DFT results

Compound & Space group & Theory & Remark & min. optical phonon freq. at Γ (imag. as negative) [cm⁻¹] \\
\hline
BaBi$_{5}$ & Immm & DFT (PBEsol) & doubtful: it relaxed to a cell whose proportions differ from the given one's by over 8% & 38.69 \\
Ca$_{6}$S$_{5}$ & C2/m & DFT (PBEsol) & - & 126.6 \\
Sc$_{3}$RhAl$_{3}$Si$_{2}$ & P$\bar{6}$2m & SevenNet-l3i5 (machine-learned potential) & - & 129.5 \\
Sr$_{3}$Cu$_{4}$Al$_{2}$ & C2/m & PET-OMat-S (machine-learned potential) & - & 62.35 \\
Ca$_{3}$AuIn$_{3}$Ge$_{2}$ & P$\bar{6}$2m & PET-OMat-S (machine-learned potential) & - & 72.00 \\
IrZn8 & I4/mmm & PET-MAD-S 1.6 (machine-learned potential) & - & 77.00 \\
Sb2OSSe & No. 12 & rVV10 & - & 31.29 \\
InAl4PSb4 & I-4 & DFT (PBEsol) & - & 65.87 \\
Pd$_{2}$Au$_{2}$Al & I4/mmm & SevenNet-0 (machine-learned potential) & - & 57.71 \\
La$_{2}$Rh$_{2}$In$_{3}$ & C2/m & MACE-MPA-0 (machine-learned potential) & - & 58.47 \\
ZrIrP & Pnma & PET-OMat-S (machine-learned potential) & - & 80.16 \\
TlGaO$_{2}$ & Ima2 & MACE-MPA-0 (machine-learned potential) & - & 45.98 \\
LaScGa$_{2}$ & Fm$\bar{3}$m & PET-OMat-S (machine-learned potential) & - & 141.1 \\
ZrNi$_{3}$Zn$_{2}$ & P$\bar{3}$m1 & MACE-MPA-0 (machine-learned potential) & - & 50.99 \\
CaRhCoP2 & I-4m2 & DFT (PBEsol) & - & 139.1 \\
Mg2Sc2Cu & I4/mmm & PET-OMAD-S (machine-learned potential) & - & 121.8 \\
ordered Rb$_{2}$S$_{0.5}$Se$_{0.5}$ & R$\bar{3}$m & PET-MAD-S 1.6 (machine-learned potential) & - & 41.34 \\
Sc$_{6}$AgTe$_{2}$ & P$\bar{6}$2m & PET-OMat-S (machine-learned potential) & - & 74.41 \\
VMoTaO6 & P-421m & MACE-MPA-0 (machine-learned potential) & doubtful: it relaxed to a cell whose proportions differ from the given one's by over 8% & 81.44 \\
Ba$_{2}$Bi$_{2}$S$_{5}$ & C2/m & MACE-MPA-0 (machine-learned potential) & - & 44.87 \\
VPt$_{4}$ & I4/m & PET-OMAD-S (machine-learned potential) & - & 101.0 \\
Fe$_{5}$Co$_{4}$ & I4/mmm & r2SCAN meta-GGA & - & 144.7 \\
Fe$_{3}$Co$_{5}$ & P3m1 & MEAM (force field) & - & 51.30 \\
LaHfGe$_{3}$ & P6$_{3}$/mmc & DFT (PBEsol) & - & 77.04 \\
Sr$_{2}$CoPtO$_{6}$ & I4/m & MACE-MPA-0 (machine-learned potential) & doubtful: it relaxed to a cell whose proportions differ from the given one's by over 8% & 52.68 \\
SrLa$_{7}$ & Immm & DFT (PBEsol) & - & 31.76 \\
MgPdGa & I4mm & DFT (PBEsol) & - & 142.9 \\
Ni$_{8}$SnAs$_{2}$ & P$\bar{1}$ & DFT (PBEsol) & - & 59.94 \\
FeIrPt6 & I4/mmm & PET-OMat-S (machine-learned potential) & - & 74.78 \\
Ta5W4 & I4/mmm & PET-OMAD-S (machine-learned potential) & - & 85.18 \\
YScTe$_{3}$ & P2$_{1}$/m & DFT (PBEsol) & - & 31.69 \\
Ni$_{2}$ZrGe$_{2}$ & I4/mmm & DFT (PBEsol) & - & 110.8 \\